Simulation summary

Q: What does ωB97M-V with measured sublimation enthalpies and rev-vdW-DF2's formation energy of the solid give for the reaction RuCp2(g) + 6 AlH3(N(CH3)3)(g) → RuAl6(s) + 6 N(CH3)3(g) + 5 C2H4(g) + 4 H2(g) (remark: this method missed its lab check)?
A: The change in enthalpy on reaction, ΔH, at 298 K is -1.14 eV.

Task: estimate the LC-ωPBE-D3(BJ)/SMD//B3LYP-D4 result for Si cluster model Si(SiH3)F2-H undergoing Si-H oxidation by aqueous ClO⁻ (3 extra explicit H2O, [etchant] = 1 M, multistep oxidation pathway) (remark: this method missed its lab check).
Answer: ΔG_RC relative to isolated reactants (T = 25 °C) 30.3 kJ mol⁻¹, relative Gibbs energy of the intermediate adduct (25 °C, separated reactants taken as zero) -8.9 kJ mol⁻¹, second-transition-state Gibbs free energy relative to the reactant asymptote, H-O forms, Si-H breaks and O-Cl breaks, 25 °C 62.9 kJ mol⁻¹ and Gibbs free energy of the product complex relative to the separated reactants at 25 °C -415.5 kJ mol⁻¹

Q: What does DFT (r2SCAN) give for an O atom (bonded to 1 In and 2 Ga; 3.40 Å from the defect) at an O vacancy (charge 0; the missing O was bonded to 3 In; nearest metals In at 1.9 Å, In at 2.0 Å, In at 2.6 Å, Ga at 2.7 Å and Ga at 3.2 Å) in a-InGaZnO (In:Ga:Zn = 2:1:3) (remark: such values missed their lab check; a learned potential made the glass)?
A: The ¹⁷O QCC (C_Q) is 3.95 MHz and the asymmetry parameter of the nuclear quadrupole interaction is 0.28.

Task: estimate the RPBE on r²SCAN geometries result for Mg migration by the vacancy mechanism in HfB2 (P6/mmm) (on Hf's site, paired with a vacancy of Hf) (remark: not checked against measurements; may not be converged with the cell's size).
Answer: vacancy–solute binding energy, positive for attraction -0.32 eV

Q: What does r²SCAN+rVV10 give for the polar Pca2₁ phase of HfO2 with 12.5 cat.% Gd and F on 6.25% of anion sites (zero external stress, random alloy modelled by one Hf28Gd4O60F4 SQS)?
A: The cell volume divided by the number of cation sites is 34.17 Å³ and the mean polar displacement of the anions from their fluorite sites is 0.280 Å.

Q: What does HSE06 on r²SCAN geometries give for an O atom (bonded to 2 In and 1 Ga; to 2 In and 2 Ga without the defect; 3.73 Å from the defect) at interstitial H (charge -1; as a hydroxyl; nearest metals Ga at 2.3 Å, Ga at 2.5 Å, In at 2.6 Å, In at 3.1 Å and In at 3.2 Å) in a-InGaZnO (In:Ga:Zn = 3:2:1) (remark: such values missed their lab check; a learned potential made the glass; metals trap two of the electrons, and in HSE06 such forms are almost never as stable as charge +1; includes a lasting rearrangement of the glass)?
A: The ¹⁷O QCC (C_Q) is 2.03 MHz.

Task: estimate the PBE0-D3(BJ) on r²SCAN+rVV10 geometries result for the reaction Ti-O + H2 → Ti-H + H-O of one molecule with one Ti-O bond in amorphous SrTiO3 (at one 1.84 Å bond picked for a low product, with the attacked Ti bonded to 5 O, and the leaving O to 1 Ti and 4 Sr at angles of 89°, 95°, 105° and 159° to the bond) (remark: not checked against measurements; a learned potential made the glass; other bonds change too; the search is unsure in glasses with a metal).
Answer: energy of the pre-reaction complex relative to the gas-phase molecule and the bare glass 0.20 eV

Q: What does harmonic transition-state theory on rev-vdW-DF2 give for the CH3CH(CH3)OH* → CH3CH(CH2)OH* + H* step on the (0001) facet of Ru precovered with 1.3 COD per nm² (1.59 nm² cell, cod: 1,5-cyclooctadiene) (remark: this method missed its lab check on clean surfaces' barriers; any barrier to entering the layer is left out; may be too fast, as any rise to the separated fragments isn't counted)?
A: The log10 of the reactive sticking probability at 300 °C, assuming no blocking by the layer is -3.3.

Q: What does LAK on r²SCAN geometries give for an O atom (bonded to 2 In and 1 Zn; 2.87 Å from the defect) at an O vacancy holding two H (charge +2; as one H on metal and a hydroxyl; the missing O was bonded to 4 In; nearest metals In at 1.9 Å, In at 2.4 Å, In at 2.5 Å, In at 2.9 Å and Zn at 3.5 Å) in amorphous In-Zn oxide (In:Zn = 2:1) (remark: such values missed their lab check; a learned potential made the glass)?
A: The ¹⁷O QCC (C_Q) is 4.93 MHz.

Q: What does HSE06//r²SCAN+rVV10 give for initially bare β-Si3N4(10-10), after replacing 0.8 N per nm² by 3 Br each (1.32 nm² cell) (remark: a rebuilt layer, which a real surface needn't reach)?
A: The E_v of the slab's upper half relative to E_vac is -6.92 eV and the E_CBM − E_vac for the slab's top half is -2.60 eV.

Task: estimate the r²SCAN with HSE06 band edges result for I at a substitutional site (IGe) in diamond-cubic germanium (remark: a charge may not be stable; this method missed its lab check).
Answer: minimum stable charge state -1 e

Task: estimate the PBEsol on rescaled r²SCAN geometries result for migration of the P interstitial in Ti (titanium) (P63/mmc, No. 194) (remark: not checked against measurements; reaching this path from the most stable site may cost more).
Answer: activation barrier for 3D migration neglecting zero-point vibrational energy 0.79 eV and energy barrier to diffusion in 3D with zero-point vibrational energy from r2SCAN 0.76 eV

Q: What does PBEsol on HSE06 geometries give for a missing Al atom paired with a H interstitial defect (V(Al)–H(i)) in theta-alumina (charge 0, spin 1, on the Al site with 4 O at a mean 1.77 Å, about C1 symmetry, nucleus: Al with 4 O at 1.75 to 1.80 Å, 3.4 Å from the atom with the most spin)?
A: The ²⁷Al C_Q is -7.68 MHz and the Voronoi spin population of the atom is -0.001 electrons.

Task: estimate the rev-vdW-DF2 result for the decomposition of CH3CH2OH* to CH2CH2OH* + H* over Mo(110) in the presence of coadsorbed cyclopentadienyl (Cp) at 2.3 nm⁻² (A = 1.75 nm²) (remark: this method missed its lab check on clean surfaces' barriers; the clean surface's cell may differ in width).
Answer: TS energy shift, covered minus clean surface, gas-referenced 0.33 eV

Task: estimate the r²SCAN+rVV10 result for (Sc, W):Hf0.5Zr0.5O2, antipolar orthorhombic Pbca, Sc/(all cations) = 6.25%, W/(all cations) = 3.12% (zero external stress, random alloy modelled by one Zr15Hf14Sc2WO64 SQS).
Answer: cell volume divided by the number of cation sites 33.09 Å³

Task: estimate the DFT (r2SCAN) result for interstitial Nb in HfN (Fm-3m) (remark: not checked against measurements).
Answer: dissolution energy of Nb, referenced to bulk Nb 11.19 eV